First-principles data

monoclinic zirconium dioxide, Mn substitutional on Zr, charge -1, spin 2, about C1 symmetry, nucleus: Zr with 7 O at 2.06 to 2.31 Å, 3.3 Å from the atom with the most spin by HSE06 hybrid DFT (remark: hardly checked against measurements for such a metal; the isotropic part is numerically unsure by about 3 MHz; the isotropic part lacks core polarization) => isotropic component of the ⁹¹Zr hyperfine tensor -1.81 MHz